First-principles data

[r²SCAN] O8Ti3W (No. 5), N_O (site 3 of 3), 1 in 24: electronic DOS in a window of about ±0.4 eV centered on the Fermi energy = 0.399 states/eV per atom, spin polarization near the Fermi level = 52.40 %, total magnetic moment per cell = 3.77 μ_B, maximum spin magnetic moment on a single atom = 0.347 μ_B
[r²SCAN] GaIr4MoRh2 (No. 123): electronic DOS in a window of about ±0.4 eV centered on the Fermi energy = 0.595 states/eV per atom, arithmetic mean of the Voigt and Reuss shear moduli = 170.3 GPa, E_VRH = 431.6 GPa, elastic stiffness coefficient c11 = 566.1 GPa, elastic stiffness coefficient c12 = 131.5 GPa, elastic stiffness coefficient c13 = 224.4 GPa
[LDA] ScCoCuSn (F-43m) (remark: doubtful: the cells may differ in a second way, such as a distortion that only some of them made, so their differences needn't come from the stated change): electronic DOS in a window of about ±0.4 eV centered on the Fermi energy = 0.734 states/eV per atom
[HSE12] MAX-phase niobium gallium carbide, Si_Ga, 1 in 8: electronic DOS in a window of about ±0.4 eV centered on the Fermi energy = 0.287 states/eV per atom
[r²SCAN+rVV10] cubic BaFeO3 (No. 221), Cl_O, 1 in 24: electronic DOS in a window of about ±0.4 eV centered on the Fermi energy = 0.110 states/eV per atom, spin polarization near the Fermi level = 42.24 %, total magnetic moment per cell = 33.01 μ_B, maximum spin magnetic moment on a single atom = 3.540 μ_B
[rSCAN] IrLaPSi (No. 129): electronic DOS in a window of about ±0.4 eV centered on the Fermi energy = 0.317 states/eV per atom
[LDA] NbTi2Zn3 (No. 123): electronic DOS in a window of about ±0.4 eV centered on the Fermi energy = 0.882 states/eV per atom
[r²SCAN+SOC] Al2GaInSb4 (No. 111), Sn_In, 1 in 6: electronic DOS in a window of about ±0.4 eV centered on the Fermi energy = 0.397 states/eV per atom